Computed values

magnesium indium telluride (I-4) by HSE06 => theoretical minimum vertical gap between the valence and conduction bands 2.03 eV
breithauptite (NiSb) (P63/mmc), (21-31) surface, no spin by r2SCAN => WF 4.63 eV